First-principles data

Compound; Symmetry; Case; Method; (+3/+2) triple donor level above the valence band [eV]; (+3/+2) triple donor level below the conduction band [eV]; (+2/+1) double donor level above the valence band [eV]; (+2/+1) double donor level below the conduction band [eV]; (+1/0) donor level above the valence band [eV]; (+1/0) donor level below the conduction band [eV]
monoclinic HfO2; P21/c; Ca on Hf's site next to N on O's site; HSE; 0.89; 4.80; 1.73; 3.96; 2.04; 3.65